Calculations on Pt solute atom at the [001] symmetric tilt Σ5 (210) grain boundary in face-centred cubic Cu (areal solute density 1/0.86 nm⁻²) with GGA-PBEsol (remark: the same calculation in r2SCAN missed its lab check) yield a segregation energy from a substitutional site in bulk Cu (negative if bound) (most stable site) of -0.33 eV.